First-principles data

Q: What does DFT (r2SCAN) give for Pt2CuAl (space group P4/mmm)?
A: The root mean square Fermi velocity is 7.42 10⁵ m/s, the plasma frequency along the a axis is 3.79 eV, the ωp,b is 3.79 eV and the c-axis plasma frequency is 5.18 eV.

Task: estimate the r2SCAN+D4 result for the (0001) surface of nevskite (BiSe).
Answer: surface energy per unit area 0.13 J/m2

Task: estimate the DFT (r2SCAN) result for Gd3AlTa12O36 (space group Cm).
Answer: E_f -3.21 eV/atom

Q: What does DFT (r2SCAN) give for Ta44VB90 (space group C2/m)?
A: The mass density is 12.15 g/cm³, the energy above the convex hull of competing phases is 63 meV per atom, the cohesive energy per atom is 7.44 eV/atom and the density of states at the Fermi level is 0.30 per eV per atom.

Q: What does r2SCAN+rVV10 give for NaInS2 (space group R-3m)?
A: The E_f is -1.13 eV/atom.

Q: What does DFT (r2SCAN) give for the point defect V(Ge)[0] in Ti3GeN2 (space group P63/mmc)?
A: The vacancy-induced change in total magnetic moment is 0.00 μB.

Task: estimate the r2SCAN+U result for Zn3Mn9O16 (space group P-4m2).
Answer: energy to create one oxygen vacancy on a crystal facet 3.15 eV

Task: estimate the hybrid DFT (HSE06) result for CaGe(BO3)2 (space group R-3).
Answer: calculated direct gap Eg^dir 6.94 eV and calculated energy gap including spin-orbit interaction 6.70 eV

Task: estimate the DFT (r2SCAN) result for ScZr16Si7 (space group I422).
Answer: calculated band gap 0.00 eV

Q: What does DFT (r2SCAN) give for a (10-10)-oriented Cu3InO6 surface (space group R-3)?
A: The surface energy per unit area is 0.47 J/m2.

Task: estimate the r2SCAN+rVV10 result for a (0001)-oriented YInTe3 surface (space group R3m) (remark: may be polar).
Answer: surface energy per unit area 0.24 J/m2

Task: estimate the r2SCAN+rVV10 result for the (110) surface of Ag3BiTe4 (space group I-42m).
Answer: surface energy per unit area 0.26 J/m2

Task: estimate the r2SCAN+rVV10 result for LiGeSbTe3 (space group P1).
Answer: V/N 28.3 Å³/atom

Task: estimate the DFT (r2SCAN) result for a (110)-oriented B2 HfCo surface (space group Pm-3m) (remark: on (110), with the saddle 0.68 eV below the gas).
Answer: dissociative adsorption barrier of gas-phase H2O (r2SCAN) 0.00 eV

Q: What does DFT (r2SCAN) give for a (01-12)-oriented NiSn(BO3)2 surface (space group R-3)?
A: The surface energy per unit area is 1.17 J/m2.

Q: What does DFT (r2SCAN) give for CaTm2S4 (space group Pnma)?
A: The bulk modulus B is 71 GPa.

Q: What does the study of doping limits (r2SCAN, against HSE06's band edges) give for Ca3BN3 (space group P4/mmm)?
A: The n-type pinning energy below the CBM is -0.75 eV and the p-type doping limit relative to the valence band maximum is -0.01 eV.

Q: What does DFT (r2SCAN) give for MgAlSiN3 (space group Cc)?
A: The V/N is 10.5 Å³/atom.

Q: What does G0W0 with spin-orbit coupling give for CdIn2GeN4 (space group Pmn21)?
A: The calculated band gap is 1.35 eV.

Q: What does DFT (r2SCAN) give for a (10-11)-oriented CaHf3N4 surface (space group P63/mmc)?
A: The surface energy per unit area is 2.02 J/m2.

Q: What does hybrid DFT (HSE06) give for RbP3O8 (space group P-3)?
A: The calculated direct gap Eg^dir is 7.37 eV and the calculated energy gap including spin-orbit interaction is 7.23 eV.

Task: estimate the r2SCAN+rVV10 result for half-Heusler ZrCoBi.
Answer: E_f -0.44 eV/atom

Q: What does a calculation of effective masses (r2SCAN on HSE06's structure, without spin-orbit coupling) give for HfZr2N4 (space group Pnma)?
A: The direction-averaged hole mass is 0.85 m0, the lowest hole effective mass in any crystal direction is 0.60 m0, the hole effective mass in the heaviest direction is 1.82 m0, the m*_DOS,h is 0.84 m0, the VB1–VB2 splitting at the VBM is 0.36 eV and the minimum splitting between the top two valence bands near the VBM is 0.20 eV.

Q: What does r2SCAN+rVV10 give for MgZnS2 (space group P-4m2)?
A: The E_f is -1.30 eV/atom.

Task: estimate the DFT (r2SCAN) result for a (11-2)-oriented PrIO5 surface (space group C2/c) (remark: 4f levels left out).
Answer: ionization energy 6.89 eV

In the lab, K2Si2O5 (phase not stated) shows a density of 2.456 g/cm³ (298 K).
Q: What does DFT (r2SCAN) give for K2Si2O5 (space group C2/c)?
A: The mass density is 2.48 g/cm³, the energy above the convex hull of competing phases is 7 meV per atom and the cohesive energy per atom is 5.54 eV/atom.

Q: What does DFT (r2SCAN) give for Co2Si3 (space group P-3m1)?
A: The bulk modulus B is 211 GPa.

Task: estimate the r2SCAN+rVV10 result for a (131)-oriented Cs2Sb3Te6 surface (space group C2/m).
Answer: surface energy per unit area 0.24 J/m2

Q: What does r2SCAN+rVV10 give for Pd(IO3)2 (space group Pbca)?
A: The mass density is 5.85 g/cm³, the energy above the convex hull of competing phases is 7 meV per atom and the cohesive energy per atom is 3.07 eV/atom.

Q: What does r2SCAN+rVV10 give for SrCaTbBiO6 (space group P-1)?
A: The E_f is -2.73 eV/atom.

Q: What does DFT (r2SCAN) give for La28Pd11Ge (space group Cm)?
A: The mass density is 6.88 g/cm³, the energy above the convex hull of competing phases is 5 meV per atom, the cohesive energy per atom is 4.52 eV/atom and the density of states at the Fermi level is 1.04 per eV per atom.

Task: estimate the DFT (r2SCAN) result for Co3Sn7 (space group Im-3m).
Answer: magnetic moment per atom 0.00 μB per atom